Neutral platinum on the silicon site (site 1 of 3) in AuPt₃La₂Si₄ [P-4m2] (30-atom cell, from the pure elements) was studied in vdW-DF3-opt1 (remark: doubtful: it includes the strain energy of another functional's geometry), where its energy of formation equals 1.31 eV.
A neutral selenium-site vacancy (site 6 of 9) in Pt₄HfSe₉Te [P3m1] (45-atom cell, from the pure elements) was studied in r²SCAN+D3(BJ)-ATM (remark: doubtful: it includes the strain energy of another functional's geometry), where its energy of formation equals 2.07 eV.
A neutral Zr vacancy in Cs2ZrSe3 [Cmcm] (24-atom cell, from the pure elements) was studied in PBEsol, where its energy of formation equals 6.60 eV.
Within HSE06, neutral aluminum on the copper site (7-fold site) in Al₂Cu₉Sc [C2/m] (36-atom cell, from the pure elements) (remark: doubtful: it includes the strain energy of another functional's geometry) is found to have an energy of formation of -0.71 eV.
The neutral boron interstitial in AgMg₂Ca₃ [C2/m] (36-atom cell, from the pure elements) was studied in r²SCAN+SOC (remark: doubtful: it includes the strain energy of another functional's geometry), where its energy of formation equals 1.20 eV.
Within r²SCAN+D3(BJ), a neutral tellurium-site vacancy (site 3 of 7) in Bi₂Sb₄S₂Te₇ [P3m1] (45-atom cell, from the pure elements) is found to have an energy of formation of 1.49 eV.
A neutral arsenic-site vacancy (site 3 of 3) in B₆PAs₃Sb₂ [P3m1] (48-atom cell, from the pure elements) was studied in LDA (remark: doubtful: it includes the strain energy of another functional's geometry), where its energy of formation equals 5.40 eV.
A neutral magnesium-site vacancy in Ga₂Ir₄ScMg [P4/mmm] (32-atom cell, from the pure elements) was studied in optB88-vdW (remark: doubtful: it includes the strain energy of another functional's geometry), where its energy of formation equals 2.26 eV.
A neutral Ni vacancy in Ni2Se3 [R-3c] (30-atom cell, Ni-rich) was studied in vdW-DF-cx (remark: doubtful: it includes the strain energy of another functional's geometry), where its energy of formation equals 0.86 eV.
Within r2SCAN, neutral nickel on the silicon site in Ni₅ZrSi [P4/mmm] (28-atom cell, from the pure elements) is found to have an energy of formation of 2.48 eV.
A neutral tin-site vacancy (site 2 of 2) in Si₅GeSn₄ [I-4m2] (30-atom cell, from the pure elements) was studied in PET-MAD-S 1.6 (machine-learned potential) (remark: doubtful: a label or description may not fit the structure that was computed), where its energy of formation equals 1.96 eV.
Within HSE06, a neutral In vacancy (site 1 of 2) in In2GaAl3N6 [R3] (48-atom cell, from the pure elements) (remark: doubtful: it includes the strain energy of another functional's geometry) is found to have an energy of formation of 6.17 eV.
Within HSE06, a neutral molybdenum-site vacancy (next to 6 C) in Mo₃NbC₂N₂ [P-6m2] (32-atom cell, from the pure elements) (remark: doubtful: it includes the strain energy of another functional's geometry) is found to have an energy of formation of 6.94 eV.
Within r2SCAN, a neutral chromium-site vacancy in CoCrB [Fmmm] (36-atom cell, from the pure elements) (remark: doubtful) is found to have an energy of formation of 0.72 eV.
Within HSE06, a neutral native aluminum interstitial in Al₂Ga₅InN₈ [P-42m] (32-atom cell, from the pure elements) (remark: doubtful: it includes the strain energy of another functional's geometry) is found to have an energy of formation of 6.58 eV.
A neutral hydrogen-site vacancy (site 1 of 2) in CuKH₂ [C2/m] (32-atom cell, from the pure elements) was studied in LDA (remark: doubtful: it includes the strain energy of another functional's geometry), where its energy of formation equals 1.63 eV.
Within r2SCAN, a neutral Ge-on-V antisite in TaVGe [P4/nmm] (24-atom cell, from the pure elements) is found to have an energy of formation of 1.70 eV.
A neutral Mg vacancy (5-fold site) in Mg3MnN3 [Cmcm] (28-atom cell, from the pure elements) was studied in HSE06 (remark: doubtful: it includes the strain energy of another functional's geometry), where its energy of formation equals 3.96 eV.
Within HSE06, a neutral Mg-on-Pt antisite in MgPtAs [F-43m] (48-atom cell, from the pure elements) (remark: doubtful: it includes the strain energy of another functional's geometry) is found to have an energy of formation of 1.24 eV.
Within PBEsol, a neutral cadmium-site vacancy in WSnCdO₆ [P4₂nm] (36-atom cell, from the pure elements) is found to have an energy of formation of 5.04 eV.
Within PBEsol, neutral tantalum on the titanium site in RuMoTaTi [F-43m] (32-atom cell, from the pure elements) is found to have an energy of formation of 0.11 eV.
Neutral niobium on the gallium site in GaNb₂N [P6₃/mmc] (32-atom cell, from the pure elements) was studied in PBEsol, where its energy of formation equals 1.18 eV.
Within r²SCAN+D3(BJ), a neutral titanium-site vacancy (site 1 of 2) in Mo₂Ti₂SSe₇ [P3m1] (36-atom cell, from the pure elements) (remark: doubtful: the cells may differ in a second way, such as a distortion that only some of them made, so their differences needn't come from the stated change) is found to have an energy of formation of 4.95 eV.
A neutral Hf vacancy in Hf2Zr5C7 [R-3m] (42-atom cell, from the pure elements) was studied in MACE-MPA-0 (machine-learned potential), where its energy of formation equals 8.01 eV.